Simulation summary

Li2PbTeO6 (R3) | HSE | computed energy gap 3.32 eV
KGd2H2S2 (I4/mmm) | r²SCAN | modulus of elasticity in shear 25 GPa | Young's modulus (Y) 66 GPa